compound  space group  case  theory  remark  result
Au₂TiAl  No. 225  (110) surface orientation, [1-10] transport direction, no grain boundaries, purely diffuse surface scattering  RPBE + a Boltzmann size-effect model  not checked against measurements; its bulk resistivity comes from a calculation that missed its lab check; the lattice has imaginary phonons at 295 K in one or more functionals  resistivity at 295 K for a film thickness of 5 nm 64.6 uOhm cm; resistivity at 295 K for a film thickness of 10 nm 57.6 uOhm cm; resistivity at 295 K for a film thickness of 20 nm 54.4 uOhm cm
Al₄Ca  No. 139  monocrystalline with (001) top facet, current flow in the plane of that facet and normal to [100], zero surface specularity  r²SCAN + a Boltzmann size-effect model  not checked against measurements; its bulk resistivity comes from a calculation that missed its lab check  resistivity at 295 K for a film thickness of 5 nm 26.8 uOhm cm; resistivity at 295 K for a film thickness of 10 nm 22.4 uOhm cm; resistivity at 295 K for a film thickness of 20 nm 20.1 uOhm cm
copper disulfide  No. 58  monocrystalline with (110) top facet, current flow in the plane of that facet and normal to [001], zero surface specularity  r²SCAN + a Boltzmann size-effect model  not checked against measurements; its bulk resistivity comes from a calculation that missed its lab check  resistivity at 295 K for a film thickness of 5 nm 37.8 uOhm cm; resistivity at 295 K for a film thickness of 10 nm 30.0 uOhm cm; resistivity at 295 K for a film thickness of 20 nm 26.0 uOhm cm
H-phase Ti₂AlC  -  monocrystalline with (10-11) top facet, current flow in the plane of that facet and normal to [-12-10], zero surface specularity  r²SCAN + a Boltzmann size-effect model  not checked against measurements; its bulk resistivity comes from a calculation that missed its lab check  resistivity at 295 K for a film thickness of 5 nm 71.8 uOhm cm; resistivity at 295 K for a film thickness of 10 nm 52.1 uOhm cm; resistivity at 295 K for a film thickness of 20 nm 41.6 uOhm cm
Zr4Al3  P6/mmm  averaged over orientations, single crystal with fully diffuse surfaces  r²SCAN+SOC + a Boltzmann size-effect model  not checked against measurements; its bulk resistivity comes from a calculation that missed its lab check  resistivity at 295 K for a film thickness of 5 nm 44.8 uOhm cm; resistivity at 295 K for a film thickness of 10 nm 34.8 uOhm cm; resistivity at 295 K for a film thickness of 20 nm 29.6 uOhm cm; resistivity at 295 K for a film thickness of 50 nm 26.6 uOhm cm
SrCu₂Si₂  No. 139  (111) surface orientation, [1-10] transport direction, no grain boundaries, purely diffuse surface scattering  r²SCAN + a Boltzmann size-effect model  not checked against measurements; its bulk resistivity comes from a calculation that missed its lab check  resistivity at 295 K for a film thickness of 5 nm 22.8 uOhm cm; resistivity at 295 K for a film thickness of 10 nm 17.2 uOhm cm; resistivity at 295 K for a film thickness of 20 nm 14.3 uOhm cm
L11 PtCu  No. 166  no grain boundaries, completely diffuse surface scattering, orientation average  PBEsol + a Boltzmann size-effect model  not checked against measurements; its bulk resistivity comes from a calculation that missed its lab check  resistivity at 295 K for a film thickness of 5 nm 11.9 uOhm cm; resistivity at 295 K for a film thickness of 10 nm 7.90 uOhm cm; resistivity at 295 K for a film thickness of 20 nm 5.69 uOhm cm; resistivity at 295 K for a film thickness of 50 nm 4.26 uOhm cm
L21 Ni₂ZnGe  -  no grain boundaries, completely diffuse surface scattering, orientation average  RPBE + a Boltzmann size-effect model  not checked against measurements; its bulk resistivity comes from a calculation that missed its lab check  resistivity at 295 K for a film thickness of 5 nm 39.0 uOhm cm; resistivity at 295 K for a film thickness of 10 nm 34.9 uOhm cm; resistivity at 295 K for a film thickness of 20 nm 32.9 uOhm cm; resistivity at 295 K for a film thickness of 50 nm 31.8 uOhm cm
antifluorite Rh₂As  -  monocrystalline with (001) top facet, current flow in the plane of that facet and normal to [110], zero surface specularity  r²SCAN + a Boltzmann size-effect model  not checked against measurements; its bulk resistivity comes from a calculation that missed its lab check  resistivity at 295 K for a film thickness of 5 nm 15.3 uOhm cm; resistivity at 295 K for a film thickness of 10 nm 10.1 uOhm cm; resistivity at 295 K for a film thickness of 20 nm 7.28 uOhm cm
Ti3B4  Immm  (010) top surface, current along [100], single crystal with fully diffuse surfaces  r²SCAN + a Boltzmann size-effect model  not checked against measurements; its bulk resistivity comes from a calculation that missed its lab check  resistivity at 295 K for a film thickness of 5 nm 14.0 uOhm cm; resistivity at 295 K for a film thickness of 10 nm 11.2 uOhm cm; resistivity at 295 K for a film thickness of 20 nm 9.67 uOhm cm
CaAg  Cmcm  (111) top surface, current along [1-10], single crystal with fully diffuse surfaces  r²SCAN + a Boltzmann size-effect model  not checked against measurements; its bulk resistivity comes from a calculation that missed its lab check  resistivity at 295 K for a film thickness of 5 nm 32.4 uOhm cm; resistivity at 295 K for a film thickness of 10 nm 23.4 uOhm cm; resistivity at 295 K for a film thickness of 20 nm 18.4 uOhm cm
Pt2Al3  P-3m1  (0001) top surface, current along [11-20], single crystal with fully diffuse surfaces  r²SCAN + a Boltzmann size-effect model  not checked against measurements; its bulk resistivity comes from a calculation that missed its lab check  resistivity at 295 K for a film thickness of 5 nm 14.8 uOhm cm; resistivity at 295 K for a film thickness of 10 nm 10.3 uOhm cm; resistivity at 295 K for a film thickness of 20 nm 7.75 uOhm cm
W₂CoB₂  No. 71  (100) surface orientation, [010] transport direction, no grain boundaries, purely diffuse surface scattering  r²SCAN + a Boltzmann size-effect model  not checked against measurements; its bulk resistivity comes from a calculation that missed its lab check  resistivity at 295 K for a film thickness of 5 nm 21.4 uOhm cm; resistivity at 295 K for a film thickness of 10 nm 17.3 uOhm cm; resistivity at 295 K for a film thickness of 20 nm 15.2 uOhm cm
B11 TiCu  -  monocrystalline with (100) top facet, current flow in the plane of that facet and normal to [010], zero surface specularity  r²SCAN + a Boltzmann size-effect model  not checked against measurements; its bulk resistivity comes from a calculation that missed its lab check  resistivity at 295 K for a film thickness of 5 nm 41.0 uOhm cm; resistivity at 295 K for a film thickness of 10 nm 33.6 uOhm cm; resistivity at 295 K for a film thickness of 20 nm 29.7 uOhm cm
Cu₂Al₃  No. 164  monocrystalline with (10-10) top facet, current flow in the plane of that facet and normal to [-12-10], zero surface specularity  r²SCAN + a Boltzmann size-effect model  not checked against measurements; its bulk resistivity comes from a calculation that missed its lab check  resistivity at 295 K for a film thickness of 5 nm 23.6 uOhm cm; resistivity at 295 K for a film thickness of 10 nm 16.1 uOhm cm; resistivity at 295 K for a film thickness of 20 nm 11.9 uOhm cm
Ti₂PbC MAX phase  -  (11-20) surface orientation, [1-100] transport direction, no grain boundaries, purely diffuse surface scattering  r²SCAN + a Boltzmann size-effect model  not checked against measurements; its bulk resistivity comes from a calculation that missed its lab check  resistivity at 295 K for a film thickness of 5 nm 24.2 uOhm cm; resistivity at 295 K for a film thickness of 10 nm 19.5 uOhm cm; resistivity at 295 K for a film thickness of 20 nm 17.0 uOhm cm